r2SCAN molecular dynamics run on Si (space group Fd-3m, #227), Si recoil, bonded to 4 Si, 144-atom cell at 0 K, kicked along [-1 0.03 0.54], 40° from pointing at a bonded neighbour, on a line that passes 1.1 Å from the Si atom 3.7 Å ahead, one trajectory after a recoil of 24.8 eV finished: distance of the struck atom from its site (at 36.75 fs) = 3.13 Å, distance of the struck atom from its site (at 55.16 fs) = 3.11 Å, distance of the struck atom from its site (at 83.64 fs) = 3.03 Å